DFT results

AgScTe2 (#160) by LDA (VWN) (remark: doubtful: it includes the strain energy of another functional's geometry) => energy relative to the P-3m1 structure 16.31 meV/atom